PBE0-D3(BJ) on r2SCAN+rVV10 geometries predicts that one Ar atom in amorphous As2Se3 (at one cell's lowest site, centred 2.69 Å from the nearest atom of the undisturbed glass, closest contact Ar to Se 3.35 Å) (remark: not checked against measurements; a learned potential made the glass) has an energy of solution from the gas phase (negative if energetically favourable) of -0.01 eV. PBEsol on r2SCAN geometries gives a Re dopant on a Sc site in Al3Sc (Pm-3m) (remark: not checked against measurements) a solution energy of Re relative to bulk Re and bulk Sc of 2.63 eV. HSE06 on r2SCAN geometries gives a single Co impurity atom in H-free SiOC glass with 9% C (charge +2, Fermi level at mid-gap, mean over cells' lowest sites) (remark: not checked against measurements; the glass is a bond-switching model) an E_sol (ref. free Co atom) of -0.74 eV. RPBE on rescaled r2SCAN geometries predicts that the O–vacancy complex in Re (P6_3/mmc) (O next to 3 Re, including the vacancy's formation, O taken from O2 gas) (remark: not checked against measurements) has an E_sol (no ZPE) of 1.50 eV and an E_sol incl. r2SCAN ZPE of 1.55 eV. DFT-r2SCAN predicts that a single interstitial Ge atom in a-Ru50Ti50 (relaxed from the largest voids, mean over sites) (remark: not checked against measurements; a learned potential made the glass) has a solution energy relative to bulk Ge of -0.53 eV and an E_sol(TS) of the lowest-barrier hop, ref. bulk Ge of 0.50 eV. DFT-r2SCAN predicts that a single interstitial Ru atom in a-MgAl2O4 (charge +2, Fermi level at mid-gap, mean over cells' lowest sites) (remark: not checked against measurements; a learned potential made the glass) has a solution energy relative to bulk Ru of 4.17 eV and an E_sol (ref. free Ru atom) of -2.10 eV. RPBE on rescaled r2SCAN geometries predicts that interstitial B in AuAl2 (Fm-3m) (most stable site, B taken from α-rhombohedral B) (remark: not checked against measurements; the lowest interstitial has a host atom off its site, which may take a high barrier to reach) has an E_sol (no ZPE) of 2.77 eV. RPBE on r2SCAN geometries predicts that a single interstitial Zr atom in a-Pd80Si20 (relaxed from the largest voids, mean over sites) (remark: not checked against measurements; a learned potential made the glass) has a solution energy relative to bulk Zr of -1.37 eV. DFT-r2SCAN predicts that a substitutional Sc impurity in Hf (P6_3/mmc) (remark: not checked against measurements) has a solution energy of Sc relative to bulk Sc of -0.10 eV. RPBE on rescaled r2SCAN geometries gives P at an interstitial site in Pt (Fm-3m) (most stable site, P next to 6 Pt, P taken from P2 gas) (remark: not checked against measurements; run without spin, though r2SCAN would give the crystal moments) an E_sol (no ZPE) of -0.24 eV and an E_sol incl. r2SCAN ZPE of -0.18 eV. r2SCAN+rVV10 on rescaled r2SCAN geometries gives boron trapped by the vanadium vacancy in V2N (P-31m) (B next to 1 N, including the vacancy's formation, B taken from B2H6 with release of H2, removed V referred to the pure element) (remark: not checked against measurements) an E_sol (no ZPE) of 3.19 eV and an E_sol incl. r2SCAN ZPE of 2.85 eV. HSE06 on r2SCAN geometries predicts that an extra molybdenum atom in sp² amorphous BN (charge 0, mean over cells' lowest sites) (remark: not checked against measurements; the glass is a bond-switching model; the glass settled further in some cells) has an E_sol (ref. free Mo atom) of -2.80 eV.